First-principles data

1. bare (0001)-oriented ruthenium surface, surface Ru atom (bonded to 9 Ru, and to 2 C of the adsorbate; 0.1 Å above the adsorbate-free surface's top heavy atom) beside intact adsorbed imidazole, surface concentration Γ = 0.99 nm⁻²: RPBE ΔSCF on r2SCAN+rVV10 geometries (remark: its lab check passed, but had no case like this) core-level Ru 3d5/2 binding energy (from the Fermi level, calibrated to one measured line) 279.70 eV, core-level Ru 3d5/2 binding-energy shift (relative to the substrate's own line) -0.30 eV